the magnesium cobalt oxide MgCoO$_{3}$ in #2 was studied in r2SCAN+U, where its site magnetic moment (max.) equals 0.93 μB, its magnetisation μ$_{0M}$ equals 0.00 T and its min(E$_{non}$-FM) − E$_{FM}$ equals -8 meV per magnetic atom.
Within DFT-r2SCAN, the lutetium copper cobalt oxide Lu$_{2}$CuCoO$_{6}$ in #14 is found to have a site magnetic moment (max.) of 0.87 μB, a magnetisation μ$_{0M}$ of 0.23 T and a min(E$_{non}$-FM) − E$_{FM}$ of 61 meV per magnetic atom.
the calcium iron nitride CaFe$_{3}$N$_{4}$ in #121 was studied in DFT-r2SCAN, where its site magnetic moment (max.) equals 2.86 μB, its magnetisation μ$_{0M}$ equals 0.00 T and its magnitude of the spin polarisation of the Fermi-level density of states equals 0.0 %.
Within DFT-PBE, Mn4Pt5 in I4/mmm is found to have a site magnetic moment (max.) of 3.67 μB, a magnetisation μ$_{0M}$ of 0.00 T, a magnitude of the spin polarisation of the Fermi-level density of states of 0.0 % and a min(E$_{non}$-FM) − E$_{FM}$ of -315 meV per magnetic atom.
Sr2InReO6 in P21/c was studied in DFT-r2SCAN, where its site magnetic moment (max.) equals 0.91 μB, its magnetisation μ$_{0M}$ equals 0.18 T and its min(E$_{non}$-FM) − E$_{FM}$ equals 8 meV per magnetic atom.
Within DFT-r2SCAN, the barium scandium antimonide BaScSb in #129 is found to have a site magnetic moment (max.) of 0.78 μB, a magnetisation μ$_{0M}$ of 0.23 T, a magnitude of the spin polarisation of the Fermi-level density of states of 70 % and a min(E$_{non}$-FM) − E$_{FM}$ of 11 meV per magnetic atom.
Within r2SCAN+rVV10, the cesium copper manganese fluoride Cs$_{2}$CuMnF$_{6}$ in #139 is found to have a site magnetic moment (max.) of 3.85 μB, a magnetisation μ$_{0M}$ of 0.30 T, a magnitude of the spin polarisation of the Fermi-level density of states of 100 % and a min(E$_{non}$-FM) − E$_{FM}$ of 28 meV per magnetic atom.
the magnesium vanadium oxide MgV$_{3}$O$_{6}$ in #146 was studied in r2SCAN+rVV10, where its site magnetic moment (max.) equals 1.34 μB, its magnetisation μ$_{0M}$ equals 0.60 T, its magnitude of the spin polarisation of the Fermi-level density of states equals 100 % and its min(E$_{non}$-FM) − E$_{FM}$ equals 19 meV per magnetic atom.